Computed values

ScAl7N8 (space group Cm), substitutional hydrogen impurity at the nitrogen site, an ordered alloy, on the 4b site with 3 Al + 1 Sc neighbours at a mean 1.91 Å by HSE06 (remark: a charge may not be stable; the host's gap may be too narrow) → E(+2/+1) - E_VBM 2.90 eV, E_CBM - E(+2/+1) 2.48 eV, E(+1/0) - E_VBM 3.06 eV, E_CBM - E(+1/0) 2.32 eV
the gas-phase dissociation FeBr2 → FeBr + Br by PBE0-D3(BJ)//ωB97X-D3(BJ) (remark: not checked against measurements; a ground state's spin is unsure) → 0 K bond dissociation energy 4.05 eV
anatase-type TiO2 with Ti-site co-doping by 1 B and 1 Ta per 8 formula units, lowest arrangement found, stress-free, space group P1 by r²SCAN+rVV10 (remark: not checked against measurements) → effective co-ordination number of boron 3, maximum displacement of boron atoms from their ideal sites 1.13 angstrom, average bond length dav of Ta 1.954 angstrom, length of the shortest bond to any tantalum atom 1.860 angstrom, effective co-ordination number of tantalum 5.6, maximum displacement of tantalum atoms from their ideal sites 0.15 angstrom
isolated Y atom on a suspended pristine 1T-SnS2 monolayer, at the transition state for passing through by r²SCAN+rVV10 (remark: the spin state depends on the k-mesh; a lower path may be missing) → m_Hirshfeld(Y) 0.01 μ_B, spin moment of the whole cell (N↑ − N↓) 1 μ_B
amorphous indium gallium zinc oxide with an atomic ratio of In:Ga:Zn = 2:2:1, O atom (bonded to 2 In and 1 Ga at 1.92 to 2.12 Å), defect-free, quenched sample 4 by LAK on r²SCAN geometries (remark: such values missed their lab check; a learned potential made the glass) → ¹⁷O quadrupole coupling constant (C_Q) 3.15 MHz
the reaction N2H4* → NH2NH* + H* on Ir(111) precovered with 7.8 F per nm², 1.03 nm² cell by rev-vdW-DF2 (remark: the barrier may be too high, as the path starts above the reactants' lowest state) → breaking N-H bond distance at the TS 1.55 angstrom, magnitude of the imaginary frequency at the transition state in the rigid-slab approximation 1021 1/cm, transition-state net Bader charge of the adsorbate 0.28 e, change in forward activation energy on including zero-point energy -0.23 eV
structurally rearranged, initially clean (001) face of monoclinic HfO2 with 0.9 oxygen atoms per square nanometer each replaced by 2 F, reaction O(surface) + 2 HF(g) → 2 F(surface) + H2O(g), 1.05 nm² cell by RPBE//r²SCAN+rVV10 (remark: not checked against measurements; a rebuilt layer, which a real surface needn't reach) → integral reaction energy at this coverage, averaged from zero coverage -2.50 eV
near-interface Si dangling bond (three Si–C back bonds) in model 3 of polar-face 4H-SiC/SiO2 after H addition, 0.7 Å into the 4H-SiC from interface 1, the Si face, (0001), of 4H-SiC against SiO2 by r2SCAN (remark: one site in one model; a lower structure may be missing; the same calculation in HSE06 missed its lab check) → binding energy (positive if bound) relative to interstitial H 5.0 Å into the 4H-SiC (Fermi level at the VBM of 4H-SiC) 1.38 eV, binding energy (positive if bound) relative to interstitial H 5.0 Å into the 4H-SiC (Fermi level at mid-gap of 4H-SiC) 3.75 eV, binding energy (positive if bound) relative to interstitial H 5.0 Å into the 4H-SiC (Fermi level at the CBM of 4H-SiC) 2.58 eV
otherwise clean 2×1 surface of fully strained Si0.5Ge0.5(001) on Si, in-plane strain −2.0%, reaction BCl2* → BCl* + Cl* (decomposition of an adsorbed fragment; the group's Cl moves to a surface Si atom that is two bonds from its site, and its B atom bonds to a surface Ge atom that is two bonds from its site) at the two atoms of one dimer (Si-BCl2 and Si-Cl), 2.36 nm² cell by r²SCAN+rVV10 (remark: one random arrangement of the alloy) → TS distance between the Cl and Si atoms that become bonded 2.16 angstrom, TS distance between the B and Ge atoms that become bonded 4.54 angstrom, TS bond length of the B–Cl bond that is cleaved 2.80 angstrom, lower bound on ν_imag at the transition state 121 1/cm
the aqueous conversion of [La(C6H4O2)(H2O)7]⁺ (capped square antiprismatic, singlet, ligand bound by 2 phenolic O) to [La(C6H4O2)(H2O)5]⁺ (capped octahedral, singlet, ligand bound by 2 phenolic O), balanced by liquid water; ligand, in any protonation state: catecholate by PBE0-D3(BJ)/SMD//B3LYP-D4 with no outer waters (remark: not checked against measurements) → ΔG° at 25 °C -4.0 kJ/mol
an O vacancy in amorphous In-Zn oxide (In:Zn = 2:1), 168-atom sample no. 6 by HISS + transition-state theory with r²SCAN prefactors (remark: a learned potential made the glass; not checked against measurements) → log10 D (cm²/s) at 100 °C, q = +2 -15.2, log10 D (cm²/s) at 200 °C, q = +2 -12.3, log10 D (cm²/s) at 300 °C, q = +2 -10.4, log10 D (cm²/s) at 400 °C, q = +2 -9.1
aqueous cleavage of the Si-H bond of Si(OSiH3)3-H (a cluster model of silicon's native oxide) by HO2⁻ (keeping its O-O bond), 3 further explicit waters, etchant at 1 mol/L, associative path by ωB97M-V/C-PCM//B3LYP-D4 (remark: this method missed its lab check) → G(reactant complex) − G(separated reactants) at 25 °C 31.4 kJ/mol, ΔG‡(TS1) vs. separated reactants (Si–O formation, 25 °C) 39.5 kJ/mol, free energy of the adduct intermediate relative to the isolated reactants at 25 °C -7.8 kJ/mol, ΔG(TS2, Si–H cleavage + H transfer) vs. separated reactants at 25 °C 44.7 kJ/mol, relative free energy of the product complex (PC) at 25 °C, with the sum of the isolated reactants set to zero -77.5 kJ/mol
exchange reaction TaF5(g) + SiH2Cl2(g) → TaHF4(g) + SiHCl2F(g) by r²SCAN-D4//ωB97X-D3(BJ) (remark: not checked against measurements) → enthalpy change of the reaction at 298 K 33.7 kJ/mol
SiMe3(NMe2) adsorbed on Si(100)-(2×1), with one OH and one H on each dimer, and every OH on the same side of the row, coverage 0.85 per nm², intact by HSE06-D3//r²SCAN+rVV10 (remark: not checked against measurements) → adsorbate binding energy Eb (more negative = stronger binding) -0.85 eV
Si dangling bond (backed by three Si) near the interface of HfO2/SiO2 on Si(001) (model 2), 0.6 Å into the Si from interface 1, the upper (001) face of Si against SiO2, total charge 0, reaction: Si• + H2 → Si-H + H by HSE06 + transition-state theory with a kT/h prefactor (remark: one path at one site in one model; this method missed its lab check) → lg(kf/s⁻¹), ZPE-corrected, at 125 °C 0.0, lg(kf/s⁻¹), ZPE-corrected, at 400 °C 5.5
gas-phase fragmentation Ru(C2H4)⁺ → C2H4⁺ + Ru by ωB97M-V//ωB97X-D3(BJ) (remark: not checked against measurements; an atom's spin-orbit lowering may be too small) → ΔE of dissociation at 0 K 5.07 eV
gaseous ScCp2(iBu) by PBE0-D3(BJ) → smallest Sc-C interatomic distance, central atom to ligand 2.222 angstrom, longest Sc–C coordination distance at the Sc center 2.488 angstrom, intrinsic atomic orbital partial charge on the central scandium 1.25 e, q_Bader(Sc), central atom 1.79 e
ZnInGaO4 (space group R3m), substitutional niobium impurity at the indium site by r2SCAN → Bader charge on Nb for defect charge state q = +2 2.92 e
the aqueous conversion of [VF4(H2O)2]⁻ (octahedral, triplet) to [VF4(H2O)]⁻ (trigonal bipyramidal, triplet), balanced by liquid water by ωB97M-V/SMD//B3LYP-D4 with no outer waters (remark: not checked against measurements) → ΔG° at 25 °C 11.2 kJ/mol
alpha-Ti (space group P63/mmc), r2SCAN structure by LAK + Boltzmann transport with a constant mean free path (remark: not checked against measurements; the lattice has imaginary phonons at 295 K in one or more functionals) → transverse orbital magnetoresistance Δρ/ρ at Bλ = 100 T nm (averaged over three axes) 0.25 %, transverse orbital magnetoresistance Δρ/ρ at Bλ = 1000 T nm (averaged over three axes) 16 %, orbital magnetoresistance with field parallel to current (average of three axes, B times mean free path = 100 T nm) 0.044 %, orbital magnetoresistance with field parallel to current (average of three axes, B times mean free path = 1000 T nm) 1.5 %
the gas-phase dissociative ionization e⁻ + SnClBr3 → SnBr3⁺ + Cl + 2 e⁻ by ωB97M-V//ωB97X-D3(BJ) (remark: not checked against measurements) → 0 K thermochemical threshold energy 11.75 eV
[TeO(C2H4NO2)(OH)4]⁻(aq), octahedral, singlet, ligand bound by 1 amine N; ligand, in any protonation state: glycinate by B3LYP-D4/C-PCM with no outer waters → harmonic wavenumber of the highest-frequency mode 3739 1/cm
process e⁻ + SiCl3(SH) → SiCl3⁻ + SH (DEA, gas phase) by ωB97M-V//ωB97X-D3(BJ) (remark: not checked against measurements) → 0 K thermochemical threshold energy 0.84 eV
SiCl4 on Pt(111) bearing a (2×2) quarter layer of O at fcc sites, coverage 0.94 per nm², intact by r²SCAN+rVV10 (remark: partly dissociated, with a bond stretched by over 18%; at best metastable, as a reacted form is lower in r2SCAN+rVV10; a bond of the surface opens) → distortion energy of the surface on adsorption 1.20 eV, ΔE_def of the adsorbate 4.29 eV, adsorbate-slab interaction energy, excluding deformation energies -6.19 eV, nonlocal dispersion contribution to the adsorption energy -0.76 eV, change in zero-point energy upon adsorption 0.00 eV, highest-frequency harmonic mode of the adsorbate 626 1/cm
*HfHNCl → *HfNCl + *H on the Hf/N-terminated HfN(100) facet by RPBE//rev-vdW-DF2 (remark: this method puts whole depositions too far uphill; the program warned about an electronic state) → ΔE of reaction with adsorbates at infinite separation 0.58 eV
(001) facet of CuCl2, reaction Cu(dmae)* + Cl* + Hdmae(g) → Cu(dmae)2* + HCl(g) (dmae = 2-dimethylaminoethoxide) at a top Cu atom (originally bonded to 4 Cl), 1.67 nm² cell by RPBE//r²SCAN+rVV10 (remark: not checked against measurements; a ligand is more a radical than an anion; a lower magnetic state may exist; a state may be metastable; its electronic state is in doubt) → reaction energy for uptake of the ligand 0.97 eV
interfacial O vacancy in the SiO2/Si(001) model 2, 0.2 Å into the amorphous SiO2 from interface 1, at a site bonded to 2 Si by TASK (remark: one site in one model; one charge is only metastable; the same calculation in HSE06 missed its lab check) → ε(+1/0) − E_VBM, Si -2.39 eV
bare Co(0001), Cl atom (bonded to Mo) of intact adsorbed MoO2Cl2, coverage 1.19 per nm² by PBEsol ΔSCF on r²SCAN+rVV10 geometries (remark: not checked against measurements; partly dissociated, with a bond stretched by over 18%; at best metastable, as a reacted form is lower) → chemical shift of the chlorine 2p3/2 binding energy relative to chlorine bonded to molybdenum in MoO2Cl2 vapour, corrected by adding the work function of the adsorbate-free surface -3.36 eV
native oxide of tungsten, modeled as amorphous WO3 with 4.1 OH per nm², inhibitor layer of acetylacetone (enol) (bound by Hacac → C5H7O2* + H*), 1.46 nm² cell by r²SCAN+rVV10 (remark: this method missed its lab check on layers' densities and losses; one more molecule would fit; one patch of a glass that a learned potential made; this layer may not form) → incremental reaction energy per molecule from 0 to 0.7 molecules per nm² -1.33 eV, incremental reaction energy per molecule from 0.7 to 1.4 molecules per nm² -0.17 eV
LaCu2Ge2 (space group I4/mmm), r2SCAN structure by r²SCAN + SOC + Boltzmann transport with a constant relaxation time (remark: the same calculation in r2SCAN missed its lab check on Hall coefficients for a constant mean free path) → initial slope dρ_H/dB of the ordinary Hall resistivity for B ∥ a at 295 K (negative if electron-like) 3.11 ×10⁻¹⁰ m³/C, RH (ordinary, B → 0, B ∥ c, T = 295 K, negative if electron-like) 0.401 ×10⁻¹⁰ m³/C, orientation-averaged normal Hall coefficient at 295 K (low field, negative for n-type conduction) 2.21 ×10⁻¹⁰ m³/C
substitutional Al on the Ni site at the 52.2° Σ75 (3 -4 0)/(2 -11 10) asymmetric grain boundary in CsCl-type NiAl, lowest arrangement found, 3.25 antisite atoms per nm² by PBEsol + Landauer transport (remark: the same calculation in r2SCAN missed its lab check on pure metals' clean boundaries; includes any change in the boundary's own structure; may not be converged) → impurity-induced excess boundary resistance (resistance × area) 0.052 fΩ m²
the gas-phase dissociative electron attachment e⁻ + BrF2 → BrF⁻ + F by ωB97M-V//ωB97X-D3(BJ) (remark: not checked against measurements) → 0 K thermochemical threshold energy -1.08 eV